Computed values

P63/mmc Zr(10-11) on R-3m Ba3V2O8(01-12), fit 3
functional: r²SCAN+rVV10 with HSE06 band edges
remark: this method failed a lab check: a barrier's change between two metals on one substrate
barrier height ΦBn: 0.722 eV
barrier height ΦBp: 4.62 eV

Fm-3m YB12(110) on Pnma YF3(010)
functional: r²SCAN+rVV10 with HSE06 band edges
remark: this method failed a lab check: a barrier's change between two metals on one substrate
barrier height ΦBn: 3.14 eV
barrier height ΦBp: 7.18 eV

film of Ag(001) on NaF(110)
functional: r²SCAN+rVV10 with HSE06 band edges
barrier height ΦBn: 3.69 eV

Fm-3m Au(111) on Pmc21 AlGaN2(010) [wurtzite (10-10)]
functional: r²SCAN+rVV10 with HSE06 band edges
remark: this method failed a lab check: a barrier's change between two metals on one substrate
barrier height ΦBn: 2.28 eV
barrier height ΦBp: 2.11 eV